DFT results

| Compound | Symmetry | System | Functional | Remark | Result |
|---|---|---|---|---|---|
| bare Ru(0001) versus amorphous SiO2 with 4.1 OH per nm² | - | initial uptake of bis(acetylacetonato)dicarbonylruthenium with no inhibitor, precursor at 10 Pa | transition-state theory on rev-vdW-DF2//r2SCAN+rVV10 (no better than guessing on published processes) | this method missed its lab check on sticking probabilities; first steps on ideal surfaces, not a film's selectivity; one patch of a glass that a learned potential made; the slab has a lower form; this approach missed its lab check on selectivity; uptake on Ru(0001) may be too high; uptake on SiO2 is rough | log10 of the Ru(0001)/SiO₂ uptake rate ratio at 250 °C 11.5; log10 of the Ru(0001)/SiO₂ uptake rate ratio at 350 °C 10.0 |
| gaseous Mo(NtBu)Cl | - | name: (tert-butylimido)chloromolybdenum | ωB97X-D3(BJ) | - | internuclear separation R(Mo–N) 1.714 Å; internuclear separation R(Mo–Cl) 2.326 Å; ∠Cl–Mo–N 150 deg |
| gaseous V(OiPr)2 | - | name: diisopropoxovanadium | binary-encounter-Bethe (BEB) theory on Hartree-Fock orbitals with an ωB97M-V threshold | not checked against measurements; Hartree-Fock's electronic state may differ from DFT's | total ionisation cross section σ_ion for 50 eV electrons 20.3 Å²; total ionisation cross section σ_ion for 70 eV electrons 22.1 Å²; total ionisation cross section σ_ion for 100 eV electrons 21.9 Å²; total ionisation cross section σ_ion for 200 eV electrons 18.0 Å²; total ionisation cross section σ_ion for 500 eV electrons 10.9 Å²; total ionisation cross section σ_ion for 1000 eV electrons 6.66 Å² |
| amorphous indium gallium zinc oxide with an atomic ratio of In:Ga:Zn = 1:2:1 | - | O atom (bonded to 2 In and 1 Ga; 3.63 Å from the defect) at interstitial H (charge -1; as H on metal; nearest metals Zn at 1.7 Å, In at 2.0 Å, In at 2.6 Å, Zn at 3.0 Å and Ga at 3.1 Å) | HSE06 on r2SCAN geometries | such values missed their lab check; a learned potential made the glass; usually not the lowest form at this charge | ¹⁷O quadrupolar coupling constant C_Q -4.70 MHz |
| Si₂N₂O | Cmc2₁ | Al_Si center, charge 0, spin 1/2, about C1 symmetry, nucleus: N with 3 Si at 1.71 to 1.73 Å, 2.77 Å from the atom with the most spin | DD-PBE0 on HSE06 geometries | - | ¹⁴N isotropic hyperfine coupling constant 1.16 MHz; ¹⁴N anisotropic hyperfine constant b (A∥ = a + 2b) 1.89 MHz; ¹⁴N quadrupole coupling constant e²qQ/h -1.96 MHz; Voronoi spin population of the atom 0.031 electrons |
| Si vacancy near the SiO₂/Si₀.₇₅Ge₀.₂₅(001) interface (Si₀.₇₅Ge₀.₂₅ strained to Si) | - | Si₀.₇₅Ge₀.₂₅ side of interface 2, d = 4.8 Å, NN = 1 Ge + 3 Si | r2SCAN meta-GGA | one site in one model; one charge is only metastable; a nearby site is lower; a lower state of another sort isn't counted; the same calculation in HSE06 missed its lab check | thermodynamic charge transition level ε(+1/0) referenced to the Si₀.₇₅Ge₀.₂₅ valence band maximum -0.24 eV |
| gas-phase dissociative ionization e⁻ + BH(NHMe)2 → B(NHMe)2⁺ + H + 2 e⁻ | - | - | r2SCAN-D4//ωB97X-D3(BJ) | not checked against measurements | thermodynamic threshold energy at 0 K 9.87 eV |
| antifluorite Rh₂P | - | - | rev-vdW-DF2 | not checked against measurements | harmonic formation enthalpy at 298 K relative to solid Rh and black P -0.720 eV atom⁻¹ |
| the gas-phase reaction AlH2(SH) → AlH + H2S | - | - | r2SCAN-D4//PBE0-D3(BJ) | not checked against measurements | Δ‡H at 298 K (one step) 260.2 kJ/mol |
| B2 RuAl | Pm-3m | Mo on Al's site | GGA-PBEsol | not checked against measurements | defect relaxation volume 2.8 Å³; rate of change of formation energy with (001) in-plane biaxial tensile strain -40 meV/%; dE_f/dε (uniaxial stress ∥ [100], tensile ε > 0) -13 meV/% |
| the aqueous equilibrium [Ru(H2O)6]³⁺ + C2H6O2 ⇌ [Ru(C2H6O2)(H2O)4]³⁺ + 2 H2O | - | ligand, in any protonation state: ethylene glycol | LC-ωPBE-D3(BJ)/SMD//B3LYP-D4 with no outer waters | the same calculation in ωB97M-V/SMD missed its lab check; the method's mean absolute error on like measurements is 8.8 log units | lg K for complex formation at 25 °C 2.4 |
| bixbyite In₂O₃ | Ia-3 | K_In center, In site with S₆ symmetry, charge state -2, free-carrier scattering neglected, defect concentration 1 × 10²⁰ cm⁻³ | HSE06 (partly with r2SCAN force constants) + T-matrix and Boltzmann transport | the same calculation in r2SCAN missed its lab check on dopants that give free carriers; the defect's scattering is probably a little low | κ_lat at 300 K with the defect modeled as a pure force-constant perturbation 10.5 W/m-K |